{"compound": "4H-SiC", "space_group": "P63mc", "system": "(10-10) surface, 8.0 Å film, hydrogen-capped", "method": "LDA", "distance between the slab's top and bottom atomic planes, not counting H [Å]": 7.048, "shortest distance between non-H atoms [Å]": 1.865}
{"compound": "Zn2SnGeO6", "space_group": "R3", "system": "neutral vacant Sn site (Va_Sn), periodic cell with 40 atoms", "method": "PBEsol", "calculated largest E_g near the Fermi energy [eV]": 1.534, "calculated E_gap (HOMO-LUMO) [eV]": 0.000}
{"compound": "BiSb", "space_group": "P21/m", "system": "(010) surface, 11.2 Å film", "method": "HSEsol", "VBM depth below vacuum [eV]": 4.7}
{"compound": "ZrSeTe", "space_group": "P-6m2", "system": "substitutional As impurity at the Te site (As_Te), 25% As-doped", "method": "rev-vdW-DF2", "remark": "doubtful: the average over energy may be far from the value at the Fermi level itself, and can even change the other way", "D(E) averaged from about 0.4 eV below to about 0.4 eV above E_F [states/eV per atom]": 0.519}
{"compound": "Cs2NaAsO4", "space_group": "P2_1/m", "method": "PBEsol", "a-axis length [Å]": 6.061, "unit-cell parameter b [Å]": 6.146, "unit-cell edge length c [Å]": 8.221}
{"compound": "FeNi3B2", "space_group": "Fmm2", "system": "(110) slab, 3.6 Å thick", "method": "LDA", "remark": "not the ground state; doubtful: it includes the strain energy of another functional's geometry", "surface energy γ [J m⁻²]": 2.9}
{"compound": "ordered TiSi0.5Ge0.5", "space_group": "Pmma", "method": "TPSS", "formation energy [eV atom⁻¹]": -0.4}
{"compound": "MoSiC2", "space_group": "P63mc", "method": "PET-OMat-S (machine-learned potential)", "lowest q = 0 optical phonon frequency ν_opt (minus sign if imaginary) [cm^-1]": 74.98}
{"compound": "TiCuAl4", "space_group": "Amm2", "system": "(010) slab, 7.9 Å thick", "method": "PBE", "mean NN distance [Å]": 2.631, "film thickness t from the outermost nuclear positions [Å]": 6.160, "shortest nearest-neighbor distance [Å]": 2.495}
{"compound": "K2HCl", "space_group": "R-3m", "system": "(11-20) slab, 8.6 Å thick", "method": "HSE06", "VBM depth below vacuum [eV]": 4.7}
{"compound": "LaCu2", "space_group": "P6/mmm", "system": "substitutional Y impurity at the La site (Y_La), site fraction 1/12", "method": "RPBE", "D(E) averaged from about 0.4 eV below to about 0.4 eV above E_F [states/eV per atom]": 0.662}
{"compound": "Cd2AsCl", "space_group": "P3m1", "system": "(11-20) slab, 4.4 Å thick", "method": "PBEsol", "surface energy γ [J m⁻²]": 0.1}